alpha-Fe(111), t_film = 7.2 Å by PBEsol -> work function 4.08 eV; vs experiment: work function 4.3 eV (single crystal, (111) face)
ordered W₀.₅Mo₀.₅, (001) surface slab, approximately 9 Å thick, {110} in cubic notation by PBE -> work function 4.69 eV
tetragonal C3 Ta2 Zr1(001) (I4/mmm, No. 139), t_film = 20.3 Å by LDA -> work function 3.79 eV
Rh, (110) film, about 8 Å thick, with Ni for the outermost Rh by rev-vdW-DF2 -> work function 4.87 eV
RuAl2 (I4/mmm), (110) surface, 4.5 Å film by r2SCAN -> work function 4.56 eV
LuNi2B2C (I4/mmm), (100) surface, 3.4 Å film by PBEsol -> work function 4.64 eV
FeB-type TiSi (Pnma), (001) surface, 5.0 Å film by LDA -> work function 4.52 eV
orthorhombic Co1 Ge2 Ni1(010) (Pmc2₁, No. 26), t_film = 17.6 Å by r2SCAN -> work function 4.42 eV